Simulation summary

Task: estimate the hybrid DFT (HSE06) result for a (11-20)-oriented rhombohedral Ba2Pd6GaAl surface (space group R-3, rhombohedral) (6.6 Å thick film) (remark: doubtful: it includes the strain energy of another functional's geometry).
Answer: surface energy 0.96 J/m2